{"compound": "gas-phase protolysis MoO2(acac)2 + N2H4 → MoO2(NH2NH)(acac) + Hacac", "system": "Hacac: acetylacetone (enol), acac: acetylacetonate", "method": "PBE0-D3(BJ)//ωB97X-D3(BJ)", "remark": "the same calculation in ωB97M-V missed its lab check on transition metals' reaction enthalpies", "enthalpy of reaction at 298 K [kJ/mol]": 39.8}
{"compound": "fluorinated alpha-Al2O3(0001), 15.3 F/nm²", "system": "ligand transfer F* + TaCl5 → Cl* + TaFCl4, which hands Cl to a top Al atom (originally bonded to 3 O and 3 F), simulation cell with a 1.37 nm² cross-section parallel to the surface", "method": "ωB97M-V//r2SCAN+rVV10", "remark": "r2SCAN+rVV10 missed its lab check on barriers; a lower path may exist; a surface atom is also pulled from its site", "intrinsic activation energy (relative to the adsorbed reactant) [eV]": 2.16, "TS energy relative to separated reactants [eV]": 1.75, "E_a,reverse relative to an intermediate [eV]": 0.30}
{"compound": "monoclinic ZrO2", "space_group": "P21/c", "system": "Mn on Zr's site, charge -2, spin 5/2, about C1 symmetry, nucleus: O with 3 Zr at 2.11 to 2.20 Å and 1 Mn at 2.23 Å, 2.23 Å from the atom with the most spin, mean of 2 alike", "method": "PBEsol on HSE06 geometries", "¹⁷O isotropic hyperfine coupling constant [MHz]": -6.43, "anisotropic part b of the ¹⁷O hyperfine interaction (A∥ = a_iso + 2b) [MHz]": -0.89, "nuclear quadrupole coupling constant of ¹⁷O [MHz]": -0.74, "spin density integrated over the atom's Voronoi cell [electrons]": 0.043}
{"compound": "Ga2O3 in the amorphous phase", "system": "O atom (bonded to 3 Ga; 2.62 Å from the defect) at an O vacancy holding two H (charge 0; as two H on metals; the missing O was bonded to 3 Ga; nearest metals Ga at 1.7 Å, Ga at 2.1 Å, Ga at 2.9 Å, Ga at 3.2 Å and Ga at 3.5 Å)", "method": "HSE06 on r2SCAN geometries", "remark": "such values missed their lab check; a learned potential made the glass", "¹⁷O NMR quadrupolar coupling parameter C_Q [MHz]": 5.61}
{"compound": "a P vacancy near the interface of pseudomorphic In0.5Ga0.5As on InP(001)", "system": "5.2 Å into the InP from interface 1, at a site bonded to 4 In", "method": "hybrid DFT (HSE06)", "remark": "one site in one model; one charge is only metastable; this method missed its lab check", "(+3/+2) charge transition level above the VBM of In0.5Ga0.5As [eV]": -0.04, "trap depth below the In0.5Ga0.5As conduction band edge, +3/+2 transition [eV]": 0.56, "(+3/+2) charge transition level above the VBM of InP [eV]": 0.42, "trap depth below the InP conduction band edge, +3/+2 transition [eV]": 0.90, "(+3/+1) charge transition level above the VBM of In0.5Ga0.5As [eV]": -0.24, "trap depth below the In0.5Ga0.5As conduction band edge, +3/+1 transition [eV]": 0.75}
{"compound": "a-In-Ga-O (cation ratio In:Ga = 2:1)", "system": "O atom (bonded to 3 In; 2.71 Å from the defect) at an O vacancy (charge +2; the missing O was bonded to 3 In; nearest metals In at 2.2 Å, In at 2.3 Å, In at 2.5 Å, In at 3.4 Å and In at 3.4 Å)", "method": "DFT (r2SCAN)", "remark": "not checked against measurements; a learned potential made the glass; without the cell's charged background, about 0.2 eV higher per unit of positive charge; with the core hole its sign may differ", "initial-state chemical shift of the O 1s binding energy from its mean in the defect-free film [eV]": 0.36, "O 1s binding energy shift in the initial-state approximation, relative to the same atom without the defect [eV]": 0.43}
{"compound": "clean (110) surface of InAs", "system": "reaction H2O(g) → OH* + H* (dissociative adsorption; OH goes to the In atom and H to the As atom) at two bonded surface atoms (bare In and bare As), cell cross-section 1.57 nm² parallel to the surface", "method": "HSE06-D3(BJ)//r2SCAN+rVV10", "remark": "not checked against measurements", "pre-reaction adsorption energy, negative when bound [eV]": -0.82, "reaction energy ΔE, separated reactants → product [eV]": 0.30}
{"compound": "monoclinic ZrO2, space group P21/c, with Ge on 6.25% and Sn on 6.25% of cation sites", "system": "zero stress, one Zr28Ge2Sn2O64 special quasirandom structure (SQS)", "method": "DFT-LDA", "remark": "not checked against measurements", "min(a_pc, b_pc, c_pc) [Å]": 5.073, "b_pc (a_pc ≤ b_pc ≤ c_pc) [Å]": 5.115, "longest pseudocubic lattice parameter [Å]": 5.287}